DFT results

r²SCAN+rVV10 predicts that the coincidence interface of Al(111) with Al2-terminated α-Al2O3(0001) (3:1 coincidence cell, rotation angle 30°, Al2O3 strained by 2.8% and 2.8%) (remark: not checked against measurements; an idealized interface; the interface's composition is only metastable) has a work of separation between the interfacial Al layer and the rest of the Al of 1.97 J m-2.
r²SCAN+rVV10 gives the coherent interface of Al(111) with Ti-terminated TiN(111) (1:1 coincidence cell, rotation angle 0°, TiN strained by -5.6% and -5.6%) (remark: not checked against measurements; an idealized interface; the partner is strained, as a thick film wouldn't be) a work of separation between the interfacial Al layer and the rest of the Al of 2.26 J m-2.